crystal, case, theory, remark, result
Ga2O3 (amorphous), "Ga atom (bonded to 4 O; 3.98 Å from the defect) at an O vacancy (charge 0; the missing O was bonded to 3 Ga; nearest metals Ga at 1.5 Å, Ga at 1.7 Å, Ga at 2.2 Å, Ga at 3.3 Å and Ga at 3.5 Å)", HSE06 on r2SCAN geometries, such values missed their lab check; a learned potential made the glass, quadrupole interaction constant C_Q of the ⁷¹Ga nucleus 24.2 MHz
a-In-Ga-O (cation ratio In:Ga = 1:5), "Ga atom (bonded to 4 O; 3.66 Å from the defect) at an O vacancy holding one H (charge -1; as H on metal; the missing O was bonded to 3 Ga; nearest metals Ga at 1.8 Å, Ga at 1.9 Å, Ga at 2.2 Å, Ga at 3.3 Å and Ga at 3.9 Å)", r2SCAN meta-GGA, "such values missed their lab check; a learned potential made the glass; metals trap two of the electrons, and in HSE06 such forms are almost never as stable as charge +1; the sign means little, as η is near 1", quadrupole interaction constant C_Q of the ⁷¹Ga nucleus 14.2 MHz; electric field gradient asymmetry parameter 0.95